First-principles data

Calculations on one impact of a neutral 50 eV Kr atom on dimerized Si(100) (2×1) with a single Cl chemisorbed on every dimer atom (normal-incidence trajectory, lateral offset 1.91 Å from Si (1.2 Å below top) and 0.14 Å from Si (2.5 Å below top), T = 0 K, evaluated when the force on the projectile is greatest) with DFT-r2SCAN (remark: not checked against measurements; one trajectory, not a mean) yield a P.E. w.r.t. the resting slab and a non-interacting projectile of 17.97 eV.
Calculations on one impact of a neutral 50 eV Ar atom on hydroxylated monoclinic HfO2(-111), with 2.3 terminal OH, 2.3 bridging OH and 2.3 H2O per nm² (incident along the normal, aimed at a point 0.1 Å from the highest Hf atom, on a line that passes 1.78 Å from O 1.0 Å below the top and 0.10 Å from Hf 2.1 Å below the top, slab at 0 K, at the moment of the greatest force on the projectile) with r²SCAN+rVV10 on r²SCAN geometries (remark: not checked against measurements; the pseudopotentials make the closest collision's repulsion too high; one trajectory, not a mean) yield a P.E. w.r.t. the resting slab and a non-interacting projectile of 40.35 eV.